a thermal ALD TiSi$_2$ film on a C54-TiSi$_2$(131) substrate (cell axes ordered a < b < c) with mixed Si/Ti termination, dosed with Ti[N(CH$_3$)$_2$]4, then SiH$_3$Cl (doses: 10 Pa for 2 s then 100 Pa for 10 s, with 5 s purges) was studied in a mean-field microkinetic model on RPBE//rev-vdW-DF2 (worse than guessing on published processes) (remark: this model missed its lab check; the model has no sink for the precursor's carbon, so any that stays limits growth; saturation is unsure, as dense layers rebuild the surface; no growth of TiSi2; that may be false, as this functional puts deposition too far uphill), where its net Si deposition per ALD cycle at 100 °C equals 0.00 atoms/nm², its net Ti deposition per ALD cycle at 100 °C equals 0.00 atoms/nm², its net Si deposition per ALD cycle at 200 °C equals 0.00 atoms/nm², its net Ti deposition per ALD cycle at 200 °C equals 0.00 atoms/nm², its net Si deposition per ALD cycle at 300 °C equals 0.00 atoms/nm² and its net Ti deposition per ALD cycle at 300 °C equals 0.00 atoms/nm².